Within HSE06 on r²SCAN geometries, a Zn atom (bonded to 4 O at 1.90 to 2.02 Å) in amorphous In-Ga-Zn oxide (In:Ga:Zn = 3:1:2) (defect-free, quenched sample 6) (remark: such values missed their lab check; a learned potential made the glass) is found to have a ⁶⁷Zn C_Q of -20.8 MHz.

tetragonal P42/nmc Hf₀.₅Zr₀.₅O₂ with Mg substituting 3.12% of the cation sites and charge-compensating vacancies on 1.56% of the O sites (-2% biaxial strain relative to the polar phase's (111) plane, lowest-energy orientation for this phase, one Zr₁₆Hf₁₅MgO₆₃ SQS cell) was studied in r²SCAN (remark: not checked against measurements; the tetragonal cell is distorted, and is tetragonal only on average), where its smallest pseudocubic lattice constant equals 5.083 Å, its intermediate pseudocubic lattice parameter equals 5.088 Å and its longest edge of the pseudocubic cell equals 5.236 Å.

Within r²SCAN+rVV10, the reaction HfH* + 3 F* → Hf vacancy + HfHF3(g) at a top Hf atom (originally bonded to 6 F) on HfF₄ (amorphous) (surface unit cell of 1.39 nm²) (remark: not checked against measurements; one site of one small amorphous model) is found to have an energy to desorb the etch product of 2.79 eV.

one Nb atom on free-standing pristine monolayer 1T-TiS2 was studied in rev-vdW-DF2 on r²SCAN+rVV10 geometries (remark: not checked against measurements; a trap on the path costs more to leave), where its penetration barrier through the sheet from the landing site equals 1.11 eV.

the gas-phase dissociation GaMe3(NCMe) → GaMe3 + MeCN (NCMe: acetonitrile) was studied in PBE0-D3(BJ)//ωB97X-D3(BJ) (remark: not checked against measurements), where its ΔE_diss(0 K) equals 0.43 eV.

A Zn atom (with a share of the trapped electrons; neighbours O at 1.98, 2.03 and 2.03 Å; nearest metal Zn at 2.52 Å; 1.76 Å from the defect) at an O vacancy (charge 0; the missing O was bonded to 4 Zn; nearest metals Zn at 1.5 Å, Zn at 1.8 Å, Zn at 1.9 Å, Zn at 3.2 Å and Zn at 3.3 Å) in amorphous In-Ga-Zn-O (In:Ga:Zn = 1:1:4) was studied in HSE06 on r²SCAN geometries (remark: such values missed their lab check; a learned potential made the glass), where its ⁶⁷Zn C_Q equals 12.7 MHz and its quadrupolar asymmetry parameter ηQ equals 0.57.

Within r²SCAN + T-matrix and Boltzmann transport, an In-for-Zr substitution in monoclinic ZrO₂ (N_defect = 1e20 cm^-3, charge state -1, free-carrier scattering omitted) (remark: this method missed its lab check on dopants that give free carriers; the defect's scattering is probably a little low; the host's anharmonic force constants fit less well than usual) is found to have a mean defect scattering rate of 1.5 THz phonons of 0.78 ns⁻¹, a mean defect scattering rate of 2 THz phonons of 2.6 ns⁻¹, a mean defect scattering rate of 3 THz phonons of 23 ns⁻¹, a mean defect scattering rate of 4 THz phonons of 44 ns⁻¹, a mean defect scattering rate of 6 THz phonons of 38 ns⁻¹ and a mean defect scattering rate of 8 THz phonons of 58 ns⁻¹.

the reaction RhCl(PF3)2* + Si* → Rh(PF3)2* + SiCl* on Si-terminated MnP-type RhSi(011) (axes b < a < c) was studied in optB88-vdW//rev-vdW-DF2 (remark: the same calculation in rev-vdW-DF2 missed its lab check; a lower minimum lies just before the saddle), where its barrier height from the separately adsorbed reactants equals 0.40 eV.

Within ωB97M-V//ωB97X-D3(BJ), gaseous ZnH(NMe2) (name: (dimethylamido)hydridozinc) is found to have a contribution of nitrogen 2p atomic orbitals to the molecular orbital that loses an electron on vertical ionization of 76 %, a contribution of hydrogen 1s atomic orbitals to the molecular orbital that loses an electron on vertical ionization of 18 % and an RMS radius of the vertically ionized orbital of 1.5 Å.

Within rev-vdW-DF2 on r²SCAN+rVV10 geometries, the reaction Si-CH3 + H2O → Si-OH + CH4 of one molecule with one Si-CH3 bond in non-crystalline SiCN hydrogenated to 39 at.% H (cell formula Si₃₆N₂₂C₂₈H₅₄) (attack at the Si of one SiN2C2 unit, 1.87 Å bond picked for low saddle-point energy, leaving C attached to 3 H and 1 Si at 109°, 110° and 114° to this bond) (remark: not checked against measurements; the glass is a bond-switching model) is found to have a pre-reactive complex energy relative to the separated reactants (free molecule and empty glass) of -0.52 eV.

The band of the Ga-Cl stretch of Cl bonded to Ga (one mode per cell) at the reacting site after the step HfCl4 → HfCl3* + Cl* on bare GaAs(110) (1.4 nm² cell) was studied in PBEsol (remark: the product may have lower forms), where its band position (harmonic approximation) equals 354 1/cm.

The reaction C3H9OSi* + H2 → C3H10OSi + H* at a full inhibitor layer of chlorotrimethylsilane (bound by SiMe3Cl + H* → SiC3H9* + HCl; 2.7 per nm²) on amorphous Al2O3 with 7.2 OH per nm² (1.11 nm² cell, gas at 10 Pa) was studied in transition-state theory on HSE06-D3(BJ)//r²SCAN+rVV10 (remark: r2SCAN+rVV10 missed its lab check on layers' densities and losses; one patch of a glass that a learned potential made; other bonds change too; the slab has a lower form), where its log10 of the site-normalized net reaction rate in s⁻¹ at 150 °C, with competing channels neglected equals -19.1, its log10 of the site-normalized net reaction rate in s⁻¹ at 250 °C, with competing channels neglected equals -14.0, its log10 of the site-normalized net reaction rate in s⁻¹ at 350 °C, with competing channels neglected equals -10.9 and its log10 of the site-normalized net reaction rate in s⁻¹ at 450 °C, with competing channels neglected equals -9.0.

Within HSE06 on r²SCAN geometries, an extra Cu atom in amorphous Ta2O5 (charge +2, mean over cells) (remark: not checked against measurements; a learned potential made the glass) is found to have an activation barrier for moving 10 Å from the ground-state site of 1.63 eV.

centrosymmetric orthorhombic (Pbcn) Hf₀.₅Zr₀.₅O₂ with Ce dopants on 6.25% of the metal sites (-2% biaxial strain relative to the polar phase's (001) plane, lowest-energy orientation for this phase, one Hf₁₅Zr₁₅Ce₂O₆₄ SQS cell) was studied in r²SCAN+rVV10 (remark: not checked against measurements), where its smallest pseudocubic lattice constant equals 4.965 Å, its intermediate pseudocubic lattice parameter equals 5.165 Å and its longest edge of the pseudocubic cell equals 5.707 Å.

the gas-phase reaction MnCp(CO)2(NH3) → MnCp(CO)2 + NH3 was studied in a collision-limit estimate on ωB97M(2)//PBE0-D3(BJ) (remark: not checked against measurements; far from the other functionals; a ground state's spin is unsure), where its log10 of an upper bound on the high-pressure rate constant in s⁻¹ at 200 °C equals -1.9, its log10 of an upper bound on the high-pressure rate constant in s⁻¹ at 300 °C equals 1.7 and its log10 of an upper bound on the high-pressure rate constant in s⁻¹ at 400 °C equals 4.3.

a rearranged form of hydroxylated hexagonal La2O3(0001), with OH, after adsorbing 0.8 HCl per nm² (1.20 nm² cell) was studied in r²SCAN+rVV10, where its broken back-bond count per simulation cell equals 0.0.

Within r²SCAN, a Zn atom (bonded to 3 O; to 4 O without the defect; 2.33 Å from the defect) at an O vacancy (charge +2; the missing O was bonded to 1 In, 1 Ga and 2 Zn; nearest metals Zn at 1.6 Å, In at 2.3 Å, Zn at 2.3 Å, Ga at 2.7 Å and In at 3.4 Å) in non-crystalline InGaZnO₄ formed by cooling at 270 kelvin per picosecond (remark: such values missed their lab check; a learned potential made the glass) is found to have a ⁶⁷Zn C_Q of 55.6 MHz and a quadrupolar asymmetry parameter ηQ of 0.40.

Within r²SCAN+rVV10, one Xe atom in hydrogenated amorphous silicon nitride (SiN:H) with 20% H (modelled as Si44N62H26) (remark: not checked against measurements; the glass is a bond-switching model) is found to have a median permeation barrier over 5 cells (highest point on the lowest-barrier path through the glass, relative to the free gas) of 5.93 eV and an activation energy for permeation with ZPE correction (peak of the most favourable route through the glass, measured from the free gas, median across 5 cells) of 5.95 eV.

The etch step SF6(g) → 3 F (each on 2 Ag) + SF3 (near the surface, with no covalent bond to it), where the SF3 is held as a cation (SF6 breaking its S-F bond) on bare Ag(111) (1.15 nm² cell) was studied in rev-vdW-DF2//r²SCAN+rVV10 (remark: not checked against measurements), where its E_ads before reaction (negative = bound) equals -0.17 eV and its reaction energy ΔEr from the isolated reactants to the product equals -1.59 eV.

Within HSE06, a Sb-for-Al substitution in AlN (uncharged) is found to have an on-site IFC of Sb (softest axis) of 19.5 eV/Å², a middle eigenvalue of the on-site force-constant matrix of Sb of 20.3 eV/Å² and an on-site spring constant k_max of antimony in the direction of greatest stiffness of 20.3 eV/Å².

Within transition-state theory with Eckart tunneling on r²SCAN-D4//ωB97X-D3(BJ), the gas-phase reaction Al(CH3CH(CH3)O)(CH3)2 + cyclo[OSiH2OSiH2OSiH2] → Al(OSiH2OSiH2OSiH2OCH(CH3)2)(CH3)2 (second reactant: a molecular model of a siloxane ring of three Si; surface modeled: silica) (remark: not checked against measurements; overstated, as the saddle lies below the reactants) is found to have a log10 k at 100 °C (high-pressure limit, k in cm³ molecule⁻¹ s⁻¹) of -9.6, a log10 k at 200 °C (high-pressure limit, k in cm³ molecule⁻¹ s⁻¹) of -9.5, a log10 k at 300 °C (high-pressure limit, k in cm³ molecule⁻¹ s⁻¹) of -9.8 and a log10 k at 400 °C (high-pressure limit, k in cm³ molecule⁻¹ s⁻¹) of -10.5.

Within ωB97M-V//r²SCAN+rVV10, the reaction OH* + PhSH → SPh* + H2O (PhSH = benzenethiol) on methylated amorphous SiO₂ with 2.8 Si-CH₃/nm² and 1.4 OH/nm² (model of SiOCH) (1.45 nm² surface unit cell) (remark: not checked against measurements; one patch of a glass that a learned potential made; the slab may have a lower form) is found to have an adsorbed-product state energy with respect to the isolated reactants of 0.12 eV, a reaction energy between isolated reactants and isolated products of 0.46 eV, an overall energy change from isolated reactants to isolated products (with annealing of the surface) of 0.22 eV and an E_des of the gaseous product of 0.34 eV.

gaseous SH(OEt) (name: ethoxohydridosulfur) was studied in binary-encounter-Bethe (BEB) theory on Hartree-Fock orbitals with an ωB97M-V threshold (remark: not checked against measurements), where its maximum total EI cross section equals 10.4 Å² and its electron impact energy at maximum σ_ion equals 77 eV.

Within r²SCAN + Boltzmann transport with a constant mean free path, HfCuGa in No. 194 (at the r2SCAN equilibrium geometry) (remark: this method missed its lab check; the lattice has imaginary phonons at 295 K in one or more functionals) is found to have an ordinary Hall coefficient R0 at 295 K in a weak field parallel to a (negative for electron-like carriers) of 0.978 ×10⁻¹⁰ m³/C, a 295 K low-field ordinary Hall coefficient (B along c, electrons negative, holes positive) of 4.45 ×10⁻¹⁰ m³/C and an ordinary Hall coefficient R0 in the weak-field limit at 295 K, averaged over directions (negative for electron-like carriers) of 2.13 ×10⁻¹⁰ m³/C.

the gas-phase reaction ZrH4 + H2S → ZrH3(SH) + H2 was studied in transition-state theory on ωB97M(2)//PBE0-D3(BJ) (remark: not checked against measurements; the reactants first form a complex; the barrier from the reactants' complex may be much higher), where its log10 of the effective first-order rate constant in s⁻¹ for 100 Pa of coreactant at 300 °C equals 6.6 and its log10 of the effective first-order rate constant in s⁻¹ for 100 Pa of coreactant at 400 °C equals 6.3.

Within r²SCAN, polar orthorhombic (Pca21) HfO2 with Cr on 6.25% of the cation sites and compensating vacancies on 1.56% of the O sites (stress-free, one quasi-random Hf30Cr2O63 cell, single domain, axis 1 the long one and 3 along the polarization as counted from fluorite) (remark: not checked against measurements) is found to have an elastic tensor component C11 of 351 GPa, an elastic tensor component C22 of 399 GPa, an elastic tensor component C33 of 383 GPa, an elastic tensor component C23 of 129 GPa, an elastic tensor component C13 of 101 GPa and an elastic tensor component C12 of 138 GPa.

the gas-phase reaction GaCl2(NHtBu) → GaCl2(NH2) + Me2C=CH2 was studied in transition-state theory on CCSD(T)//PBE0-D3(BJ) (remark: not checked against measurements), where its log10 k∞ (s⁻¹) at 200 °C equals -19.4, its log10 k∞ (s⁻¹) at 300 °C equals -13.6 and its log10 k∞ (s⁻¹) at 400 °C equals -9.5.

Within optB88-vdW//rev-vdW-DF2, the molybdenum (111) surface with adsorbed NO (1.2 nm² surface supercell) (remark: the surface itself rearranges; at best metastable in rev-vdW-DF2; a forced packing, past saturation) is found to have an average binding energy per adsorbate at 17.5 per nm², with negative meaning bound of -2.17 eV.

Within CCSD(T)//ωB97X-D3(BJ), electron-impact cracking of AsO₂Cl gas to AsOCl⁺ + O + 2e⁻ (remark: not checked against measurements) is found to have a 0 K thermochemical threshold energy of 13.76 eV.

Within HISS, V_O near the a-ZrO₂/a-Al₂O₃ interface (4.2 Å deep in the a-Al₂O₃ layer measured from interface 2, bonded to 3 Al) (remark: one site in one model; shallow levels aren't counted; includes a wider rearrangement of the stack; a lower structure may be missing) is found to have an equilibrium charge state for EF = E_VBM of a-ZrO₂ of 2 e and a stable charge state at the CBM of amorphous ZrO₂ of 0.00 e.

The reaction O-H* + HfI4 → O-HfI3* + HI at a full inhibitor layer of (dimethylamino)trimethylsilane (bound by SiMe3(NMe2) + H* → SiC3H9* + C2H7N; 2.5 per nm²), less one molecule per cell, on a-HfO₂ (6.7 OH/nm²) (1.19 nm² surface unit cell) was studied in optB88-vdW//r²SCAN+rVV10 (remark: not checked against measurements; one patch of a glass that a learned potential made), where its adsorbed-product state energy with respect to the isolated reactants equals -1.95 eV and its reaction energy between isolated reactants and isolated products equals -1.45 eV.

Within RPBE, a pseudomorphic Ag film on Ir(110) (remark: the same calculation in r2SCAN+rVV10 missed its lab check on wetting) is found to have a ΔE per atom for adding monolayer 1 from unstrained bulk metal (< 0 for wetting) of -0.54 eV, a layer-resolved formation energy per atom, ML 2, relative to unstrained bulk metal of 0.02 eV, a layer-resolved formation energy per atom, ML 3, relative to unstrained bulk metal of 0.04 eV, a first-monolayer wetting energy per unit area relative to the bulk metal (negative = wetting) of -0.81 J m⁻², an energy released per atom on forming the first monolayer from free gas-phase atoms (positive if exothermic) of 2.56 eV and a burial energy per atom of the first monolayer, below the substrate's top layer of 1.93 eV.